| compound | space group | system | functional | calculated band gap [eV] |
|---|---|---|---|---|
| PNO2F6 | C2/m, #12 | at 2 GPa | HISS | 7.08 |